{"compound": "Pb2Si4C5Ge", "space_group": "Cm, No. 8", "method": "r2SCAN meta-GGA", "D_calc [g/cc]": 6.447, "average nearest-neighbor distance ⟨d_NN⟩ [Å]": 1.991, "unit cell dimension a [Å]": 17.50, "cell parameter along the b axis [Å]": 3.375, "c [Å]": 6.092, "angle between the a and c axes of the conventional cell [degrees]": 109.2}
{"compound": "Zn2SiGeP4", "space_group": "I-4, No. 82", "method": "GGA-PBE", "D_calc [g/cc]": 3.712, "average nearest-neighbor distance ⟨d_NN⟩ [Å]": 2.309, "unit cell dimension a [Å]": 5.456, "c [Å]": 10.68, "mean separation ⟨d⟩ between germanium and its 4 closest neighbors [Å]": 2.354, "mean separation ⟨d⟩ between silicon and its 4 closest neighbors [Å]": 2.272}
{"compound": "Ti3Zr2HfH6", "space_group": "Pm, No. 6", "method": "GGA-PBE", "D_calc [g/cc]": 6.141, "average nearest-neighbor distance ⟨d_NN⟩ [Å]": 1.921, "unit cell dimension a [Å]": 5.695, "cell parameter along the b axis [Å]": 3.125, "c [Å]": 7.785, "angle between the a and c axes of the conventional cell [degrees]": 94.81}
{"compound": "ordered Ta0.5Nb0.5", "space_group": "Pm-3m, No. 221", "method": "GGA-PBEsol", "D_calc [g/cc]": 12.93, "average nearest-neighbor distance ⟨d_NN⟩ [Å]": 2.838, "mean separation ⟨d⟩ between niobium and its 8 closest neighbors [Å]": 2.838, "mean separation ⟨d⟩ between tantalum and its 8 closest neighbors [Å]": 2.838}
{"compound": "ordered Au2As2.5P0.5", "space_group": "Cm, No. 8", "method": "r2SCAN meta-GGA", "D_calc [g/cc]": 8.963, "average nearest-neighbor distance ⟨d_NN⟩ [Å]": 2.399, "unit cell dimension a [Å]": 6.138, "cell parameter along the b axis [Å]": 15.31, "c [Å]": 4.985, "angle between the a and c axes of the conventional cell [degrees]": 109.3}
{"compound": "AlGaInSb2As", "space_group": "C2, No. 5", "method": "GGA-PBEsol", "D_calc [g/cc]": 5.137, "average nearest-neighbor distance ⟨d_NN⟩ [Å]": 2.570, "unit cell dimension a [Å]": 6.113, "cell parameter along the b axis [Å]": 18.34, "c [Å]": 6.113, "angle between the a and c axes of the conventional cell [degrees]": 90.07}
{"compound": "Sn6GaAlZr10", "space_group": "P-31m, No. 162", "method": "r2SCAN meta-GGA", "D_calc [g/cc]": 7.390, "average nearest-neighbor distance ⟨d_NN⟩ [Å]": 2.871, "unit cell dimension a [Å]": 8.703, "c [Å]": 5.896, "mean separation ⟨d⟩ between aluminum and its 8 closest neighbors [Å]": 2.805, "mean separation ⟨d⟩ between gallium and its 8 closest neighbors [Å]": 2.794}
{"compound": "AlMg6B3S12", "space_group": "Pm, No. 6", "method": "GGA-PBE", "D_calc [g/cc]": 2.322, "average nearest-neighbor distance ⟨d_NN⟩ [Å]": 2.095, "unit cell dimension a [Å]": 5.792, "cell parameter along the b axis [Å]": 10.80, "c [Å]": 6.749, "angle between the a and c axes of the conventional cell [degrees]": 92.22}